compound  symmetry  functional  result
Zr2Ni3Si  P63/mmc  DFT-r2SCAN  resistivity times mean free path along worst axis 24.0 ×10⁻¹⁶ Ω m²
Ba3MgSn  P21/c, no. 14  DFT-r2SCAN  resistivity times mean free path along worst axis 113 ×10⁻¹⁶ Ω m²
Co3Ge2  Cmcm  DFT-r2SCAN  resistivity times mean free path along worst axis 31.5 ×10⁻¹⁶ Ω m²; spin polarisation of current 44 %
Y6PtTe2  P-62m, no. 189  r2SCAN+rVV10  resistivity times mean free path along worst axis 59.0 ×10⁻¹⁶ Ω m²; spin polarisation of current 60 %
IrCuGa4  I41/amd  DFT-r2SCAN  resistivity times mean free path along worst axis 12.7 ×10⁻¹⁶ Ω m²
DyPd2Ge2  I4/mmm, no. 139  DFT-r2SCAN  resistivity times mean free path along worst axis 15.2 ×10⁻¹⁶ Ω m²
CaMgZn2Al  I-4m2, no. 119  DFT-r2SCAN  resistivity times mean free path along worst axis 11.0 ×10⁻¹⁶ Ω m²
Mg2AlGe  P21/m, no. 11  DFT-r2SCAN  resistivity times mean free path along worst axis 34.8 ×10⁻¹⁶ Ω m²
Y4InSnN  Cmcm, no. 63  DFT-r2SCAN  resistivity times mean free path along worst axis 184 ×10⁻¹⁶ Ω m²
Ba2Pt3AuSi4  P-4m2, no. 115  DFT-r2SCAN  resistivity times mean free path along worst axis 47.6 ×10⁻¹⁶ Ω m²
Ba4Nb4O11  P4/mmm, no. 123  DFT-r2SCAN  resistivity times mean free path along worst axis 76.5 ×10⁻¹⁶ Ω m²
ScHfZnGa  P4mm  DFT-r2SCAN  resistivity times mean free path along worst axis 51.1 ×10⁻¹⁶ Ω m²; spin polarisation of current -9 %
Ti5IrZn4  P4/mmm  DFT-r2SCAN  resistivity times mean free path along worst axis 60.5 ×10⁻¹⁶ Ω m²
La2Co2Al2C  C2/m  DFT-r2SCAN  resistivity times mean free path along worst axis 47.4 ×10⁻¹⁶ Ω m²
MnAuTe4  P2/m  r2SCAN+rVV10  resistivity times mean free path along worst axis 37.1 ×10⁻¹⁶ Ω m²; spin polarisation of current 83 %
YZrNi2  P21/m, no. 11  DFT-r2SCAN  resistivity times mean free path along worst axis 21.7 ×10⁻¹⁶ Ω m²
Y3Cu2Zn9  Immm  DFT-r2SCAN  resistivity times mean free path along worst axis 18.4 ×10⁻¹⁶ Ω m²
ZrTaB2  Amm2, no. 38  DFT-r2SCAN  resistivity times mean free path along worst axis 22.9 ×10⁻¹⁶ Ω m²
Ti2CuGa  P4/mmm, no. 123  DFT-r2SCAN  resistivity times mean free path along worst axis 17.6 ×10⁻¹⁶ Ω m²; spin polarisation of current 1 %
Pd8SiP2  C2/m, no. 12  DFT-r2SCAN  resistivity times mean free path along worst axis 21.3 ×10⁻¹⁶ Ω m²
Sr2Pd6Si  R-3m, no. 166  DFT-r2SCAN  resistivity times mean free path along worst axis 28.8 ×10⁻¹⁶ Ω m²
Ni2PdSi4  R-3m, no. 166  DFT-r2SCAN  resistivity times mean free path along worst axis 44.7 ×10⁻¹⁶ Ω m²
Ti2MnFePt2Ga2  P-4m2, no. 115  DFT-r2SCAN  resistivity times mean free path along worst axis 21.5 ×10⁻¹⁶ Ω m²; spin polarisation of current 12 %
Sr2RhPt  Amm2, no. 38  DFT-r2SCAN  resistivity times mean free path along worst axis 53.2 ×10⁻¹⁶ Ω m²